Calculated properties

At the r2SCAN+rVV10 level, the reaction Mg(C5H5)2(g) → MgC5H5* + C5H5* (dissociative adsorption; MgC5H5 goes to the Ga atom and C5H5 to the N atom) at two top atoms that surface each other across a trough (bare Ga and bare N) on clean GaN (112̄0) facet (1.14 nm² surface cell) (remark: not checked against measurements; one fragment hasn't reached its own site) shows a reaction energy from separated reactants to product of -0.60 eV.
According to r2SCAN+rVV10//rev-vdW-DF2, the step HI* + O* → OH* + I* on the (0001) facet of Ru (remark: not checked against measurements) has a surface reaction energy ΔE, each adsorbate in its own cell of -1.84 eV.
At the optB88-vdW//rev-vdW-DF2 level, breakdown of Al(CH₃)F already adsorbed on molybdenum (321) into AlF* and CH₃* (remark: this method puts whole depositions too far uphill) shows a surface reaction energy ΔE, each adsorbate in its own cell of -0.58 eV.
According to ωB97M-V//r2SCAN+rVV10, the reaction O-H* + HfCp(NMe2)3 → O-Hf(C5H5)(NMe2)2* + HNMe2 (HfCp(NMe2)3 = (cyclopentadienyl)tris(dimethylamido)hafnium) at a full inhibitor layer of trimethoxy(propyl)silane (bound by Si(nPr)(OMe)3 + H* → SiC5H13O2* + CH4O; 2.8 per nm²) on amorphous SiO2 with 4.1 OH per nm² (1.45 nm² cell) (remark: not checked against measurements; a spectator ligand has slipped on or left its metal; one patch of a glass that a learned potential made; the slab has a lower form) has a reaction energy from the separated reactants to the adsorbed products of 1.86 eV.
According to RPBE//r2SCAN+rVV10, the ligand transfer F* + SOCl2 → Cl* + SOFCl, which hands Cl to a top Zn atom (originally bonded to 4 F and 1 O) on fluorinated (101̄0)-oriented wurtzite ZnO, fluorine areal density 11.9×10¹⁴ cm⁻² (1.34 nm² surface cell) (remark: not checked against measurements; the product has a lower form; the surface is metastable, as it has a lower form) has a reaction energy ΔE = E(separated products) − E(separated reactants) of 1.12 eV and a ΔE_des of the gaseous product of -0.31 eV.
According to r2SCAN+rVV10, the reaction HfCp(NMe2)3 → C11H22HfN3* + H* (by C-H scission; HfCp(NMe2)3 = (cyclopentadienyl)tris(dimethylamido)hafnium) at a full inhibitor layer of benzenethiol (bound by PhSH → C6H5* + S* + ½ H2; 2.0 per nm²) on bare W(110) (1.48 nm² cell) (remark: not checked against measurements; a product has no bond to the surface, and might desorb) has a reaction energy from the separated reactants to the adsorbed products of -0.66 eV.
According to rev-vdW-DF2, the reaction CH₃C(O)CHC(CH₂)O* + O* → CH₂C(O)CHC(CH₂)O* + OH* on the Rh(211) surface (remark: not checked against measurements) has a surface reaction energy ΔE, each adsorbate in its own cell of -0.35 eV.
According to r2SCAN+rVV10//rev-vdW-DF2, the reaction Ir(cod)(Cp)* + H* → Ir(cod)* + CpH* on Ir(211) (cod: 1,5-cyclooctadiene) (remark: this method puts whole depositions too far uphill) has a surface reaction energy ΔE, each adsorbate in its own cell of -3.66 eV.